First-principles data

Compound; Space group; Functional; ΔEf [eV/atom]
Y6NiBi2; P-62m, #189; r²SCAN+rVV10; -0.62
LiCu2AsS4; I-42m, #121; r2SCAN meta-GGA; -0.51